Computed values

compound	case	theory	distance between Mn and its nearest neighbor O in the +3 charge state [Å]	Δr(Mn) from the lattice site, q = +3 [Å]	distance between Mn and its nearest neighbor O in the 0 charge state [Å]	Δr(Mn) from the lattice site, q = 0 [Å]	distance between Mn and its nearest neighbor O in the -1 charge state [Å]	Δr(Mn) from the lattice site, q = -1 [Å]
orthorhombic lead zirconium oxide	Mn_Zr defect	DFT-HSE06	1.84	0.15	1.89	0.05	1.94	0.03